When Pt2PdGe (space group Fmmm) is calculated with v2-sregTM, the near-Fermi-level density of states (DOS, window half-width ≈ 0.4 eV) is 0.355 states/eV per atom.
We ran LDA on Nb substituting for Au in A15 Ta3Au (space group Pm-3n) (1 in 8) and found that its near-Fermi-level density of states (DOS, window half-width ≈ 0.4 eV) is 1.028 states/eV per atom.
We ran r2SCAN+SOC on Ca2Pd4AlGe3 (space group P-4m2) and found that its near-Fermi-level density of states (DOS, window half-width ≈ 0.4 eV) is 0.491 states/eV per atom.
When HfNi2Si2 (space group I4/mmm) is calculated with SCAN, the near-Fermi-level density of states (DOS, window half-width ≈ 0.4 eV) is 0.539 states/eV per atom.
We ran r2SCAN on arsenic on the molybdenum site (As_Mo) in MoP2 (space group Cmc21) (doped with 8.33% arsenic) and found that its near-Fermi-level density of states (DOS, window half-width ≈ 0.4 eV) is 0.194 states/eV per atom.
When nitrogen on the carbon site (N_C) in TiTaAlC (space group P-6m2) (1/8 substitution) is calculated with r2SCAN, the near-Fermi-level density of states (DOS, window half-width ≈ 0.4 eV) is 0.336 states/eV per atom.
When TiPdNi4 (space group F-43m) is calculated with LDA, the near-Fermi-level density of states (DOS, window half-width ≈ 0.4 eV) is 1.154 states/eV per atom.
We ran vdW-DF-cx on a neutral Ga vacancy in MgPd4Zn2Ga (space group P4/mmm) (32-atom cell) and found that its near-Fermi-level density of states (DOS, window half-width ≈ 0.4 eV) is 0.263 states/eV per atom.
When Hf substituting for V in TaVPt6 (space group P4/mmm) (1 in 4) is calculated with r2SCAN (remark: doubtful), the near-Fermi-level density of states (DOS, window half-width ≈ 0.4 eV) is 0.473 states/eV per atom and the spin polarization around the Fermi energy is 57.47 %.
We ran r2SCAN on a neutral gallium vacancy (V_Ga) (site 2 of 3) in Ca2Rh3NiGa4 (space group P-4m2) (calculated in a cell of 30 atoms) and found that its near-Fermi-level density of states (DOS, window half-width ≈ 0.4 eV) is 0.378 states/eV per atom.
When CaMg8Rh4 (space group C2/m) is calculated with r2SCAN, the near-Fermi-level density of states (DOS, window half-width ≈ 0.4 eV) is 0.489 states/eV per atom.
When Pd substituting for Co in Ti2Co6B (space group Fm-3m) (1 in 24) is calculated with r2SCAN (remark: doubtful), the near-Fermi-level density of states (DOS, window half-width ≈ 0.4 eV) is 0.381 states/eV per atom, the spin polarization around the Fermi energy is -48.41 %, the total magnetic moment per cell is 10.72 Bohr magnetons and the highest spin moment of any atom is 0.876 Bohr magnetons.
We ran r2SCAN+rVV10 on ScMnPb (space group P4/nmm) and found that its near-Fermi-level density of states (DOS, window half-width ≈ 0.4 eV) is 0.473 states/eV per atom, its spin polarization around the Fermi energy is -40.27 % and its highest spin moment of any atom is 4.130 Bohr magnetons.
When a neutral thallium antisite on the antimony site (Tl_Sb) (site 2 of 2) in AuTlSb (space group Pna21) (calculated in a cell of 24 atoms) is calculated with PBEsol, the near-Fermi-level density of states (DOS, window half-width ≈ 0.4 eV) is 0.359 states/eV per atom.
We ran r2SCAN+SOC on Sn substituting for Ga in SrAg3Ga2 (space group P6/mmm) (1 in 12) and found that its near-Fermi-level density of states (DOS, window half-width ≈ 0.4 eV) is 0.431 states/eV per atom.
We ran BEEF-vdW on VRuCoPt (space group Pmmm) and found that its near-Fermi-level density of states (DOS, window half-width ≈ 0.4 eV) is 0.875 states/eV per atom.
We ran HSE06 on a neutral calcium vacancy (V_Ca) in CaAgAl6 (space group P4/mmm) (calculated in a cell of 32 atoms) and found that its near-Fermi-level density of states (DOS, window half-width ≈ 0.4 eV) is 0.246 states/eV per atom.
When V substituting for Ta in TiTaMo2 (space group P4/mmm) (1 in 8) is calculated with PBEsol, the near-Fermi-level density of states (DOS, window half-width ≈ 0.4 eV) is 1.161 states/eV per atom.
When Fe5Si3 (space group P63/mcm) is calculated with LDA, the near-Fermi-level density of states (DOS, window half-width ≈ 0.4 eV) is 1.002 states/eV per atom, the spin polarization around the Fermi energy is -32.75 % and the highest spin moment of any atom is 1.654 Bohr magnetons. In the lab, it shows an ordered moment of 1.55 μB (Mn5Si3 type, for Fe, other of two inequivalent Fe sites).
When a neutral silicon antisite on the magnesium site (Si_Mg) in Mg3RhAl3Si2 (space group P31m) (calculated in a cell of 54 atoms) is calculated with PBEsol, the near-Fermi-level density of states (DOS, window half-width ≈ 0.4 eV) is 0.321 states/eV per atom.
When tin on the aluminum site (Sn_Al) (3-fold site) in Ba2Al (space group P-62m) (doped with 11.1% tin) is calculated with r2SCAN+SOC, the near-Fermi-level density of states (DOS, window half-width ≈ 0.4 eV) is 1.093 states/eV per atom.
We ran vdW-DF-cx on As substituting for P in LaIrCoP2 (space group I-4m2) (10% As) and found that its near-Fermi-level density of states (DOS, window half-width ≈ 0.4 eV) is 0.691 states/eV per atom.
We ran HISS on In substituting for Sn in ZrIrSn (space group P-62c) (1 in 12) and found that its near-Fermi-level density of states (DOS, window half-width ≈ 0.4 eV) is 0.236 states/eV per atom.
When manganese on the niobium site (Mn_Nb) in NbS (space group P3m1) (1/18 substitution) is calculated with HSE06 (remark: doubtful: the cell isn't fully relaxed), the near-Fermi-level density of states (DOS, window half-width ≈ 0.4 eV) is 0.463 states/eV per atom, the spin polarization around the Fermi energy is -3.73 %, the total magnetic moment per cell is 3.178 Bohr magnetons and the highest spin moment of any atom is 4.195 Bohr magnetons.